First-principles data

We ran optB86b-vdW on Ta2W2Ru (space group I4/mmm) and found that its volume is 16 Å3/atom.